First-principles data

formula & space group & case & theory & remark & apparent carrier concentration from the magnitude of the mean Hall coefficient at 295 K [×10²² cm⁻³] & μH(295 K) per nm of mean free path [cm² V⁻¹ s⁻¹] \\
\hline
Ba & Fm-3m, cubic & r2SCAN-relaxed structure & LAK + Boltzmann transport with a constant mean free path & the same calculation in r2SCAN missed its lab check; the lattice has imaginary phonons at 295 K in one or more functionals & 0.0784 & 10.6 \\
filled skutterudite LaRu4P12 & - & r2SCAN-relaxed structure & r²SCAN + Boltzmann transport with a constant mean free path & this method missed its lab check & 3.17 & 0.389 \\
RhSn2 & I4/mcm, tetragonal & r2SCAN-relaxed structure & LAK + Boltzmann transport with a constant mean free path & the same calculation in r2SCAN missed its lab check & 4.58 & 0.915 \\
BaAl2Ge2 & I4/mmm, tetragonal & r2SCAN-relaxed structure & HSE06 + Boltzmann transport with a constant mean free path & the same calculation in r2SCAN missed its lab check & 0.351 & 3.04 \\
L10 CuAu & - & r2SCAN-relaxed structure & r²SCAN + spin-orbit coupling + Boltzmann transport with a constant mean free path & the same calculation in r2SCAN missed its lab check; the lattice has imaginary phonons at 295 K in one or more functionals & 13.6 & 0.557 \\
Hf3Cu4Si4 & Immm, orthorhombic & r2SCAN-relaxed structure, a < b < c & LAK + Boltzmann transport with a constant mean free path & the same calculation in r2SCAN missed its lab check & 2.57 & 1.38 \\
CaCu4P2 & P42/mnm, tetragonal & r2SCAN-relaxed structure & PBEsol + Boltzmann transport with a constant mean free path & the same calculation in r2SCAN missed its lab check; so anisotropic that a polycrystal's value can lie far from the mean & 1.05 & 2.12 \\
LuIrSn & P-62m, hexagonal & r2SCAN-relaxed structure & PBEsol + Boltzmann transport with a constant mean free path & the same calculation in r2SCAN missed its lab check; so anisotropic that a polycrystal's value can lie far from the mean & 1.39 & 2.65 \\